- amorphous In-Ga-Zn oxide (In:Ga:Zn = 3:1:2), Zn atom (bonded to 4 O; 3.54 Å from the defect) at interstitial H (charge +1; as a hydroxyl; nearest metals In at 2.4 Å, In at 2.6 Å, In at 2.8 Å, In at 2.9 Å and In at 3.4 Å): HSE06 on r2SCAN geometries (remark: such values missed their lab check; a learned potential made the glass) ⁶⁷Zn NMR quadrupolar coupling parameter C_Q 37.9 MHz
- amorphous InGaZnO_x (In/Ga/Zn molar ratio 1/1/2), Zn atom (bonded to 4 O; 3.60 Å from the defect) at an O vacancy holding two H (charge +2; as one H on metal and a hydroxyl; the missing O was bonded to 2 In and 2 Zn; nearest metals In at 2.0 Å, Zn at 2.5 Å, In at 2.8 Å, Zn at 3.1 Å and Zn at 3.5 Å): HSE06 on r2SCAN geometries (remark: such values missed their lab check; a learned potential made the glass) ⁶⁷Zn NMR quadrupolar coupling parameter C_Q 20.2 MHz
- glassy InGaZnO4, Zn atom (bonded to 5 O at 1.96 to 2.44 Å), quenched structure 3, no defects: LAK on r2SCAN geometries (remark: such values missed their lab check; a learned potential made the glass; the sign means little, as η is near 1) ⁶⁷Zn NMR quadrupolar coupling parameter C_Q -26.3 MHz
- amorphous InGaZnO_x (In/Ga/Zn molar ratio 1/3/6), Zn atom (bonded to 4 O; 3.51 Å from the defect) at an O vacancy (charge +2; the missing O was bonded to 2 Ga and 1 Zn; nearest metals Ga at 1.8 Å, Zn at 2.0 Å, Ga at 2.7 Å, Zn at 3.0 Å and Zn at 3.5 Å): LAK on r2SCAN geometries (remark: such values missed their lab check; a learned potential made the glass; includes a lasting rearrangement of the glass) ⁶⁷Zn NMR quadrupolar coupling parameter C_Q 28.8 MHz
- amorphous InGaZnO_x (In/Ga/Zn molar ratio 4/2/3), Zn atom (bonded to 4 O; 2.39 Å from the defect) at interstitial H (charge -1; as a hydroxyl; nearest metals Zn at 2.4 Å, Ga at 2.5 Å, Zn at 3.0 Å, In at 3.2 Å and Ga at 3.3 Å): HSE06 on r2SCAN geometries (remark: such values missed their lab check; a learned potential made the glass; it may ionize in a larger cell; metals trap two of the electrons, and in HSE06 such forms are almost never as stable as charge +1; includes a lasting rearrangement of the glass) ⁶⁷Zn NMR quadrupolar coupling parameter C_Q 11.8 MHz
- amorphous InGaZnO_x (In/Ga/Zn molar ratio 1/1/4), Zn atom (bonded to 4 O; 3.47 Å from the defect) at an O vacancy (charge +2; the missing O was bonded to 1 In, 1 Ga and 1 Zn; nearest metals In at 2.2 Å, Zn at 2.3 Å, Ga at 2.8 Å, Zn at 3.1 Å and Zn at 3.4 Å): DFT (r2SCAN) (remark: such values missed their lab check; a learned potential made the glass) ⁶⁷Zn NMR quadrupolar coupling parameter C_Q 25.2 MHz, asymmetry parameter η of the electric field gradient tensor 0.47
- amorphous In-Zn-O with In:Zn = 1:1, Zn atom (bonded to 4 O at 1.95 to 2.00 Å), quenched structure 3, no defects: LAK on r2SCAN geometries (remark: such values missed their lab check; a learned potential made the glass) ⁶⁷Zn NMR quadrupolar coupling parameter C_Q 10.0 MHz
- amorphous In-Ga-Zn oxide (In:Ga:Zn = 1:3:2), Zn atom (bonded to 5 O at 1.94 to 2.41 Å), defect-free, quenched sample 5: DFT (r2SCAN) (remark: such values missed their lab check; a learned potential made the glass) ⁶⁷Zn NMR quadrupolar coupling parameter C_Q 19.9 MHz, asymmetry parameter η of the electric field gradient tensor 0.49
- amorphous In-Zn-O with In:Zn = 1:3, Zn atom (bonded to 4 O; 2.69 Å from the defect) (the higher in coupling of 2 such) at an O vacancy holding one H (charge +1; as H on metal; the missing O was bonded to 2 In and 1 Zn; nearest metals Zn at 1.8 Å, In at 2.1 Å, Zn at 2.7 Å, In at 2.7 Å and Zn at 2.9 Å): DFT (r2SCAN) (remark: such values missed their lab check; a learned potential made the glass; includes a lasting rearrangement of the glass) ⁶⁷Zn NMR quadrupolar coupling parameter C_Q 15.8 MHz, asymmetry parameter η of the electric field gradient tensor 0.55
- amorphous InGaZnO_x (In/Ga/Zn molar ratio 5/1/6), Zn atom (neighbours O at 1.98, 2.07, 2.08 and 2.15 Å; H at 1.75 Å; nearest metal In at 2.97 Å; 1.75 Å from the defect) at an O vacancy holding two H (charge 0; as two H on metals; the missing O was bonded to 2 In and 1 Ga; nearest metals Ga at 1.8 Å, In at 2.1 Å, Zn at 3.0 Å, In at 3.2 Å and Zn at 3.4 Å): LAK on r2SCAN geometries (remark: such values missed their lab check; a learned potential made the glass; includes a lasting rearrangement of the glass) ⁶⁷Zn NMR quadrupolar coupling parameter C_Q -5.5 MHz, asymmetry parameter η of the electric field gradient tensor 0.77
- amorphous Ga-Zn-O with Ga:Zn = 1:5, Zn atom (bonded to 4 O at 1.92 to 2.06 Å), quenched structure 1, no defects: HSE06 on r2SCAN geometries (remark: such values missed their lab check; a learned potential made the glass) ⁶⁷Zn NMR quadrupolar coupling parameter C_Q 23.7 MHz
- amorphous In-Ga-Zn oxide (In:Ga:Zn = 2:1:2), Zn atom (neighbours O at 1.93, 1.95 and 1.97 Å; H at 1.71 Å; nearest metal Zn at 2.77 Å; 1.71 Å from the defect) at interstitial H (charge -1; as H on metal; nearest metals Zn at 1.7 Å, Zn at 1.7 Å, In at 2.7 Å, In at 3.2 Å and Zn at 3.4 Å): DFT (r2SCAN) (remark: such values missed their lab check; a learned potential made the glass; usually not the lowest form at this charge) ⁶⁷Zn NMR quadrupolar coupling parameter C_Q 9.9 MHz, asymmetry parameter η of the electric field gradient tensor 0.27
- amorphous InGaZnO_x (In/Ga/Zn molar ratio 2/3/1), Zn atom (bonded to 5 O at 1.97 to 2.22 Å), quenched structure 1, no defects: HSE06 on r2SCAN geometries (remark: such values missed their lab check; a learned potential made the glass) ⁶⁷Zn NMR quadrupolar coupling parameter C_Q -17.8 MHz
- amorphous Ga-Zn-O with Ga:Zn = 1:1, Zn atom (bonded to 4 O at 1.92 to 2.10 Å), quenched structure 2, no defects: HSE06 on r2SCAN geometries (remark: such values missed their lab check; a learned potential made the glass) ⁶⁷Zn NMR quadrupolar coupling parameter C_Q 19.6 MHz
- amorphous In-Ga-Zn oxide (In:Ga:Zn = 1:2:1), Zn atom (bonded to 4 O; 3.83 Å from the defect) at an O vacancy holding one H (charge -1; as H on metal; the missing O was bonded to 3 Ga; nearest metals In at 1.6 Å, Zn at 1.7 Å, In at 2.6 Å, Ga at 2.7 Å and Zn at 3.9 Å): LAK on r2SCAN geometries (remark: such values missed their lab check; a learned potential made the glass; metals trap two of the electrons, and in HSE06 such forms are almost never as stable as charge +1) ⁶⁷Zn NMR quadrupolar coupling parameter C_Q -27.4 MHz
- amorphous In-Ga-Zn oxide (In:Ga:Zn = 2:1:3), Zn atom (bonded to 4 O; to 5 O without the defect; 3.13 Å from the defect) at interstitial H (charge -1; as H on metal; nearest metals Ga at 1.6 Å, Ga at 2.0 Å, Zn at 2.6 Å, Zn at 3.1 Å and In at 3.3 Å): DFT (r2SCAN) (remark: such values missed their lab check; a learned potential made the glass; usually not the lowest form at this charge) ⁶⁷Zn NMR quadrupolar coupling parameter C_Q 47.5 MHz, asymmetry parameter η of the electric field gradient tensor 0.43
- amorphous InGaZnO_x (In/Ga/Zn molar ratio 3/1/1), Zn atom (bonded to 4 O; 3.78 Å from the defect) at an O vacancy holding two H (charge +2; as one H on metal and a hydroxyl; the missing O was bonded to 3 In and 1 Ga; nearest metals Ga at 1.7 Å, In at 2.3 Å, In at 2.6 Å, In at 2.9 Å and In at 3.3 Å): LAK on r2SCAN geometries (remark: such values missed their lab check; a learned potential made the glass) ⁶⁷Zn NMR quadrupolar coupling parameter C_Q -30.0 MHz
- amorphous In-Zn-O with In:Zn = 1:5, Zn atom (bonded to 4 O; 3.13 Å from the defect) at an O vacancy holding one H (charge +1; as H on metal; the missing O was bonded to 4 Zn; nearest metals Zn at 1.9 Å, Zn at 2.0 Å, Zn at 2.0 Å, Zn at 2.8 Å and Zn at 3.1 Å): DFT (r2SCAN) (remark: such values missed their lab check; a learned potential made the glass) ⁶⁷Zn NMR quadrupolar coupling parameter C_Q 12.4 MHz, asymmetry parameter η of the electric field gradient tensor 0.59